Computed values

Within r2SCAN meta-GGA, LiTlS2 (Pna2_1) is found to have a cell volume per atom of 23.8 A^3/atom.